compound & symmetry & method & result \\
\hline
IrVO3 & P-31m & r2SCAN+U & formation energy -1.70 eV per atom \\
Mn6Sn & C2/m & DFT (r2SCAN) & volume 15.8 Å³ per atom \\